Simulation summary

C₁₄H₁₄Cl₂ZnN₂O [P1̄, triclinic] by HSE06+D3 → calculated direct gap E_g,dir 2.868 eV